Calculated properties

Crystal, Space group, System, Functional, "ω_E (stiffest axis, all other atoms clamped) [cm-1]", "ν̃_E (intermediate-stiffness axis, all other atoms fixed) [cm-1]", Single-atom vibrational frequency in the softest direction with all other atoms frozen [cm-1]
AlN, -, "B_Al-Va_N pair, charge +2, Cs symmetry, atom: the defect's B, with 3 N as neighbours", r2SCAN, 816, 809, 660
α-Al2O3, R-3c, "C_O-Si_Al pair, charge +2, C1 symmetry, atom: the defect's C, with 1 O, 1 Si and 2 Al as neighbours", r2SCAN, 847, 612, 540
4H-SiC, P63mc, "As on Si's site next to Cl on C's site, 4H polytype, charge 0, Cs symmetry, atom: the defect's Cl, with 3 Si as neighbours", r2SCAN, 307, 300, 243